Compound, Symmetry, Case, Theory, Result
4H-SiC, P63mc, "Be on Si's site next to Ge on Si's site, 4H polytype, charge -1, spin 1/2, on the hexagonal site of Si and the hexagonal site of Si, about C1 symmetry, nucleus: Ge with 4 C at 1.94 to 1.98 Å, part of the defect, 4.84 Å from the atom with the most spin", r2SCAN on HSE06 geometries, nuclear quadrupole coupling constant C_Q of ⁷³Ge 11.3 MHz; atomic spin population (Voronoi partitioning) 0.011 electrons
exchange reaction AlH2(C2H5)(g) + SiH4(g) → AlH3(g) + SiH3CH2CH3(g), -, -, ωB97M-V//ωB97X-D3(BJ), Eckart tunnelling correction κ for the highest-energy TS at 100 °C 1.1; Eckart tunnelling correction κ for the highest-energy TS at 200 °C 1.1; Eckart tunnelling correction κ for the highest-energy TS at 300 °C 1; Eckart tunnelling correction κ for the highest-energy TS at 400 °C 1